Calculated properties

one Ca atom on free-standing graphene with a divacancy was studied in HSE06+rVV10 on r2SCAN+rVV10 geometries (remark: not checked against measurements), where its through-sheet diffusion barrier from where the atom lands equals 3.52 eV.

isolated W atom on defective free-standing ML GaSe (one V_Se, upper face) was studied in r2SCAN+rVV10 (remark: not checked against measurements; a trap on the path costs more to leave; assumes that the spin changes freely; leaving the opening costs more), where its E$_b$(top→bottom) through the sheet, referenced to the landing site equals 2.57 eV and its through-layer migration barrier for an atom landing on the lower face, relative to its landing site equals 3.74 eV.

one Rh atom on free-standing monolayer 1T-HfSe2 with one Se vacancy in the upper face was studied in HSE06+rVV10 on r2SCAN+rVV10 geometries (remark: not checked against measurements; may not be converged; leaving the opening costs more), where its E$_b$(top→bottom) through the sheet, referenced to the landing site equals 0.60 eV and its through-layer migration barrier for an atom landing on the lower face, relative to its landing site equals 0.85 eV.

Within rev-vdW-DF2 on r2SCAN+rVV10 geometries, one Hf atom on free-standing 1L 1H-MoS$_2$ with a 21.8°-misoriented 5-7 tilt boundary with Mo-Mo bonds (remark: not checked against measurements; leaving the opening costs more) is found to have a through-sheet diffusion barrier from where the atom lands of 1.67 eV.

Within r2SCAN+rVV10, one Sn atom on free-standing pristine graphene (remark: not checked against measurements) is found to have a through-sheet diffusion barrier from where the atom lands of 10.75 eV.

single Ag atom on freestanding graphene containing a C monovacancy at 4% biaxial tension was studied in r2SCAN+rVV10 (remark: not checked against measurements; leaving the opening costs more), where its through-sheet diffusion barrier from where the atom lands equals 1.65 eV.

one K atom on free-standing monolayer 1H-MoS2 with three empty S columns about one ring was studied in RPBE on r2SCAN+rVV10 geometries (remark: not checked against measurements), where its through-sheet diffusion barrier from where the atom lands equals 5.90 eV.

Within rev-vdW-DF2 on r2SCAN+rVV10 geometries, one W atom on free-standing pristine monolayer h-BN, at 2% biaxial tension (remark: not checked against measurements; the top is a crossing of two electronic states; assumes that the spin changes freely) is found to have a through-sheet diffusion barrier from where the atom lands of 3.51 eV.

Pt adatom on free-standing DV-graphene with 4 rim C atoms exchanged for O was studied in HSE06+rVV10 on r2SCAN+rVV10 geometries (remark: not checked against measurements), where its through-sheet diffusion barrier from where the atom lands equals 2.90 eV.

single Al atom on free-standing ML 1T-TiS$_2$ with a top-bottom S vacancy pair at the shortest possible separation was studied in RPBE on r2SCAN+rVV10 geometries (remark: not checked against measurements; the empty opening is metastable; assumes that the spin changes freely), where its through-sheet diffusion barrier from where the atom lands equals 1.45 eV.

Within RPBE on r2SCAN+rVV10 geometries, Fe adatom on freestanding h-BN monolayer with a one-ring, six-atom pore, 6 rim atoms each bonded to one H (remark: not checked against measurements; a lower path may be missing; assumes that the spin changes freely) is found to have a through-sheet diffusion barrier from where the atom lands of 0.60 eV.

Within HSE06+rVV10 on r2SCAN+rVV10 geometries, single Bi atom on free-standing ML 1T-SnS$_2$ with a top-bottom S vacancy pair at the shortest possible separation (remark: not checked against measurements) is found to have a through-sheet diffusion barrier from where the atom lands of 1.85 eV and an energy barrier for passing through the monolayer from its lowest-energy site of 2.02 eV.

free-standing monolayer h-BN with a four-atom hole (one N and its three neighbours) whose 6 rim atoms each carry one H, plus one adsorbed Cr atom was studied in r2SCAN+rVV10 (remark: not checked against measurements), where its through-sheet diffusion barrier from where the atom lands equals 1.11 eV.

an Al adatom on substrate-free graphene with a 5/7-ring tilt grain boundary of misorientation 21.8° was studied in RPBE on r2SCAN+rVV10 geometries (remark: not checked against measurements), where its through-sheet diffusion barrier from where the atom lands equals 5.15 eV.

a lone aluminum (Al) atom on free-standing pristine monolayer 1H-WSe$_2$, lattice stretched 6% in both in-plane directions was studied in r2SCAN+rVV10 (remark: not checked against measurements; a trap on the path costs more to leave), where its through-sheet diffusion barrier from where the atom lands equals 1.23 eV.

one Ti atom on a free-standing trigonal-prismatic (1H) WSe$_2$ monolayer lacking one Se atom in the upper face and the Se atom directly beneath it was studied in RPBE on r2SCAN+rVV10 geometries (remark: not checked against measurements; leaving the opening costs more), where its through-sheet diffusion barrier from where the atom lands equals 2.51 eV.

one Bi atom on free-standing pristine monolayer 1T-ZrS2 was studied in rev-vdW-DF2 on r2SCAN+rVV10 geometries (remark: not checked against measurements; may not be converged), where its through-sheet diffusion barrier from where the atom lands equals 3.27 eV.

Within RPBE on r2SCAN+rVV10 geometries, one Re atom on free-standing monolayer 1T-PtSe2 with one Se vacancy in the upper face (remark: not checked against measurements; from below, a trap on the path costs more to leave) is found to have an E$_b$(top→bottom) through the sheet, referenced to the landing site of 1.42 eV and a through-layer migration barrier for an atom landing on the lower face, relative to its landing site of 1.02 eV.

isolated Sr atom on a suspended pristine 1H-MoTe$_2$ monolayer was studied in HSE06+rVV10 on r2SCAN+rVV10 geometries (remark: not checked against measurements; assumes that the spin changes freely), where its through-sheet diffusion barrier from where the atom lands equals 2.60 eV.

Within r2SCAN+rVV10, single Co atom on free-standing ML 1T-ZrS$_2$ with a top-bottom S vacancy pair at the shortest possible separation (remark: not checked against measurements; the empty opening is metastable) is found to have a through-sheet diffusion barrier from where the atom lands of 1.67 eV.

Within rev-vdW-DF2 on r2SCAN+rVV10 geometries, isolated Mo atom on defective free-standing ML 1T-HfSe$_2$ (one V_Se, upper Se sublayer) (remark: not checked against measurements) is found to have an E$_b$(top→bottom) through the sheet, referenced to the landing site of 1.27 eV and a through-layer migration barrier for an atom landing on the lower face, relative to its landing site of 1.50 eV.

Within rev-vdW-DF2, one Mo atom on suspended single-layer 1H-TaS$_2$ with one O substituting for S on the upper side (remark: not checked against measurements; from below, a trap on the path costs more to leave) is found to have an E$_b$(top→bottom) through the sheet, referenced to the landing site of 2.45 eV and a through-layer migration barrier for an atom landing on the lower face, relative to its landing site of 2.25 eV.

Within r2SCAN+rVV10, lone platinum atom on a free-standing one-layer 1H-MoSe$_2$ membrane with a small pore of two neighbouring missing Se columns (remark: not checked against measurements; leaving the opening costs more) is found to have a through-sheet diffusion barrier from where the atom lands of 0.23 eV.

one Pb atom on free-standing monolayer 1H-MoS2 with two neighbouring S vacancies in the upper face was studied in RPBE on r2SCAN+rVV10 geometries (remark: not checked against measurements; assumes that the spin changes freely), where its E$_b$(top→bottom) through the sheet, referenced to the landing site equals 6.24 eV and its through-layer migration barrier for an atom landing on the lower face, relative to its landing site equals 4.99 eV.